DFT results

compound, case, functional, remark, (+2/+1) charge transition level above the VBM of monolayer WS2 [eV], (+2/0) charge transition level above the VBM of monolayer WS2 [eV]
O vacancy near the a-HfO2/monolayer-WS2 interface, "site in the amorphous HfO2 film, 6.1 Å off interface 2, CN = 3 (Hf)", TASK, one site in one model; one charge is only metastable; a nearby site is lower; a lower state of another sort isn't counted; not converged with the cell's size; a lower structure may be missing; the same calculation in HSE06 missed its lab check, 3.35, 3.04